compound & system & method & remark & E$_{removal}$ (neutral H to infinite separation, unrelaxed) [eV] \\
\hline
initially bare Si(100), with buckled dimers (p(2×2)), then modified (added HBr: 5.1 per nm²) & recoil ejection of H from the surface, kick along the outward normal to the H atom, which has 1 H-Si bond to the surface and lies 1.07 Å below the highest atom, 1.18 nm² cell at 0 K & PBEsol on r²SCAN geometries & the same calculation in r2SCAN missed its lab check on differences between elements' cohesive energies & 3.61 \\